DFT results

V$_6$Ni$_{11}$B$_4$C in C2/m, No. 12; PBE; formation energy per atom: -0.27 eV per atom
TaVS$_2$Se$_2$ in P3m1, No. 156; vdW-DF2 (remark: doubtful: it includes the strain energy of another functional's geometry); formation energy per atom: -0.80 eV per atom